When amorphous gallium zinc oxide (1:5 Ga:Zn) with one O replaced by Cl (O site originally coordinated by Ga (1.82 Å) and three Zn (1.94, 2.07, 2.11 Å), EF at the CBM, referenced to ½Cl2 and ½O2) is calculated with DFT (r2SCAN) (remark: a learned potential made the glass; not checked against measurements; one site in one model), the formation energy in charge state +1 is 1.97 eV. When interstitial O2 in amorphous In-Zn-O (In:Zn = 1:3) (cavity-adjacent position occupied in the 0 charge state by spin-triplet O2, both O atoms uncoordinated by metal, εF at the CBM, chemical potential taken from O2 gas) is calculated with DFT (r2SCAN) (remark: a learned potential made the glass; not checked against measurements, and a related check on crystals missed; without dispersion; one site in one model; in a larger cell the conduction band may take its electrons), the formation energy in charge state -1 is 0.82 eV and the formation energy in charge state -2 is 0.65 eV. We ran RPBE//rev-vdW-DF2 on SiF2I adsorbed on Si-terminated IrSi(011) (axes b < a < c) (remark: the same calculation in rev-vdW-DF2 missed its lab check; some starts fell apart, so it may be short-lived) and found that its formation energy referenced to gas-phase HF, SiH4, HI and H2 is -3.68 eV. When the Cu vacancy on fcc Cu(100) (in a larger cell of 175 sites, ideal cut) is calculated with DFT-PBEsol (remark: not checked against measurements), the E^f with respect to bulk is 0.58 eV. When star-C4 adsorbed on Si-terminated MnP-type RhSi(011) (axes b < a < c) (star-C4: three bare carbon atoms around a fourth) is calculated with rev-vdW-DF2 (remark: this method missed its lab check), the formation energy (reference species: CH4(g), H2(g)) is 9.67 eV. We ran optB88-vdW//rev-vdW-DF2 on CH3C adsorbed on Si-terminated TiSi(210) (axes b < c < a) (remark: the same calculation in rev-vdW-DF2 missed its lab check) and found that its formation energy (reference species: CH4(g), H2(g)) is 1.66 eV. We ran optB88-vdW//rev-vdW-DF2 on atomic H adsorbed on Al/Ni-terminated NiAl(110) precovered with 8.5 O per nm² (0.94 nm² cell) (remark: the same calculation in rev-vdW-DF2 missed its lab check on clean surfaces) and found that its formation energy E_f with respect to gaseous H2 is 0.05 eV and its ΔE_ads relative to the clean surface (positive = weaker adsorption) is 0.30 eV. When AlH(CH3)2Cl* on γ-TiAl(110) with Al termination is calculated with rev-vdW-DF2 (remark: this method missed its lab check; a bond is so stretched that an adsorbate may be little more than its pieces; some starts fell apart, so it may be short-lived), the reaction energy to form it from solid aluminum and gaseous CH4, HCl and H2 is -1.25 eV. When one extra H2O molecule (intact or dissociated into two OH groups) in amorphous In-Ga-Zn-O (In:Ga:Zn = 3:1:1) (at a site beside a void where it rests at charge 0 as two hydroxyls, with O bonded to Zn at 2.05 Å, In at 2.10 Å, In at 2.53 Å, and O bonded to In at 2.19 Å, In at 2.22 Å, In at 2.33 Å, Fermi level at the conduction band minimum, against water vapour) is calculated with HSE06 (relaxed in HSE06) (remark: a learned potential made the glass; not checked against measurements, and a related check on crystals missed; without dispersion; one site in one model), the formation energy in charge state 0 is -0.70 eV. When V_O near the a-Al2O3/a-In3GaZn2O8 interface (a-Al2O3 side, 1.2 Å from interface 1, site with 3 Al nearest neighbors, Fermi level at the valence band maximum of a-In3GaZn2O8, O2 molecule reference) is calculated with DFT (r2SCAN) (remark: one site in one model; not converged with the cell's size; a lower structure may be missing; not checked against measurements), the defect formation energy in charge state +2 is 0.34 eV. We ran r2SCAN+rVV10//rev-vdW-DF2 on SiHOH/MoSi2(10-11) (hexagonal phase, Si termination) (remark: the same calculation in rev-vdW-DF2 missed its lab check) and found that its formation energy referenced to gas-phase H2O, SiH4 and H2 is -1.93 eV. When Ir(cyclo[CH2CH2CHCHCH2CHCHCH])(EtCp) adsorbed on Al/Ir-terminated IrAl(110) is calculated with r2SCAN+rVV10//rev-vdW-DF2 (remark: the same calculation in rev-vdW-DF2 missed its lab check), the E_form (ref. Ir(s), CH4(g), H2(g)) is 15.02 eV.